Calculated properties

We ran DFT (PBEsol) on NiSb2 in Pa-3 and found that its formation energy is -0.2 eV per atom. When NiSb2 (ε, Pnnm) is measured, the formation enthalpy is -74.1 kJ/mol.